DFT results

[r²SCAN] PbBi8Ge5O24 [I-4]: average volume per atom = 15.9 Å^3/atom